Simulation summary

Calculations on wolframite-type scandium orthoniobate [No. 13] with r²SCAN yield a bulk modulus B of 179 GPa.

With HSE06, we obtain for CaO₈S₂Sr [No. 148] (+0.8% uniaxial strain along [0001]) a theoretical energy gap of 8.0 eV.